Calculated properties

r2SCAN run on Sc3Ni4Ge2Si2 (Immm) finished: density of states N(E) averaged over approximately E_F ± 0.4 eV = 0.476 states/eV per atom
LDA run on CaCu2O3 (Pmmn), Ge substituting for O (3-fold site), 1 in 24 finished: density of states N(E) averaged over approximately E_F ± 0.4 eV = 0.267 states/eV per atom